First-principles data

1. MoSeTe, 2D slab, two layers, parallel, Te over Se: PBE+D3(BJ) (remark: doubtful) electron affinity 4.69 eV
2. WSTe, 2D slab, two layers, parallel, S over W: DFT-LDA (remark: doubtful) electron affinity 3.33 eV